Simulation summary

Q: What does scalar-relativistic ωB97M-V give for the isolated neutral Sr–Nb diatomic system (most stable electronic state found, E = 0 for the dissociated atoms) (remark: not checked against measurements)?
A: The pair interaction energy at an interatomic distance of 1.3 Å is 57.54 eV, the pair interaction energy at an interatomic distance of 1.4 Å is 38.03 eV, the pair interaction energy at an interatomic distance of 1.5 Å is 25.03 eV, the pair interaction energy at an interatomic distance of 1.6 Å is 16.37 eV, the pair interaction energy at an interatomic distance of 1.8 Å is 6.819 eV and the pair interaction energy at an interatomic distance of 2 Å is 2.840 eV.